First-principles data

Within DFT-LDA, wurtzite ZnO doped with 50% Mg on the cation sites ((0001) film, equibiaxial strain -3%, one SQS realization, cell contents Zn24Mg24O48) (remark: not checked against measurements) is found to have a static permittivity perpendicular to c (at fixed strain) of 6.71 and a static permittivity along c (at fixed strain) of 7.26.